First-principles data

[RPBE//rev-vdW-DF2] the reaction CH3C(CH)C(CH2)CH2* → CH3C(C)C(CH2)CH2* + H* on Ru(10-15): activation energy from the adsorbed reactant = 0.33 eV